Task: estimate the transition-state theory on HSE06-D3(BJ)//r2SCAN+rVV10 result for the etch step (*O)3SiH + H2O(g) → (*O)2SiH(OH) + *OH (H2O breaking the Si-O back bond) on (101) α-cristobalite SiO2 bearing 4.9 Si-H bonds per nm² (computational cell spanning 1.63 nm² in the surface plane) (remark: r2SCAN+rVV10 missed its lab check on barriers).
Answer: log10 of the rate of crossing the barrier in s⁻¹ (from the gas at 1 Torr, per free site, 25 °C) -19.0, log10 of the rate of crossing the barrier in s⁻¹ (from the gas at 1 Torr, per free site, 250 °C) -9.9, log10 of the rate of crossing the barrier in s⁻¹ (from the gas at 1 Torr, per free site, 600 °C) -4.9, log10 of the rate constant of crossing the barrier in s⁻¹ (from the adsorbed state, 25 °C) -12.3 and log10 of the rate constant of crossing the barrier in s⁻¹ (from the adsorbed state, 250 °C) -2.1

Q: What does transition-state theory on RPBE//r2SCAN+rVV10 give for the reaction GeH3CH3(g) → GeH2CH3* + H* (dissociative adsorption) at the two atoms of one dimer (bare Ge and bare Ge) on clean germanium (001) surface with a 2×1 reconstruction (cell cross-section 2.56 nm² parallel to the surface) (remark: r2SCAN+rVV10 missed its lab check on barriers)?
A: The log10 of the rate of crossing the barrier in s⁻¹ (from the gas at 1 Torr, per free site, 300 °C) is -5.0, the log10 of the rate of crossing the barrier in s⁻¹ (from the gas at 1 Torr, per free site, 400 °C) is -4.0 and the log10 of the rate of crossing the barrier in s⁻¹ (from the gas at 1 Torr, per free site, 500 °C) is -3.2.

Task: estimate the transition-state theory on RPBE//r2SCAN+rVV10 result for the ligand transfer F* + SnCl4 → Cl* + SnFCl3, which hands Cl to a top Al atom (originally bonded to 3 O and 3 F) on (0001) surface of fluorinated α-Al2O3, 15.3 F atoms/nm² (simulation cell with a 1.37 nm² cross-section parallel to the surface) (remark: r2SCAN+rVV10 missed its lab check on barriers; a lower path may exist; a surface atom is also pulled from its site).
Answer: log10 of the rate of crossing the barrier in s⁻¹ (from the gas at 1 Torr, per free site, 150 °C) -27.7, log10 of the rate of crossing the barrier in s⁻¹ (from the gas at 1 Torr, per free site, 250 °C) -22.0 and log10 of the rate of crossing the barrier in s⁻¹ (from the gas at 1 Torr, per free site, 350 °C) -18.2

Q: What does transition-state theory on rev-vdW-DF2//r2SCAN+rVV10 give for the reaction SnH4(g) + H* → SnH3* + H2(g) (exchange with a surface group; the molecule's Sn atom gives one of its own H atoms to the leaving group, and takes the surface's) at a surface Si atom at a step's edge on stepped H-covered Si(001)-(2×1) with SB steps of the nonrebonded type (cell cross-section 4.73 nm² parallel to the surface) (remark: not checked against measurements)?
A: The log10 of the rate of crossing the barrier in s⁻¹ (from the gas at 1 Torr, per free site, 400 °C) is -7.9, the log10 of the rate of crossing the barrier in s⁻¹ (from the gas at 1 Torr, per free site, 600 °C) is -5.0, the log10 of the rate of crossing the barrier in s⁻¹ (from the gas at 1 Torr, per free site, 800 °C) is -3.1, the log10 of the rate of crossing the barrier in s⁻¹ (from the gas at 1 Torr, per free site, 1000 °C) is -1.8 and the log10 of the rate constant of crossing the barrier in s⁻¹ (from the adsorbed state, 400 °C) is 0.1.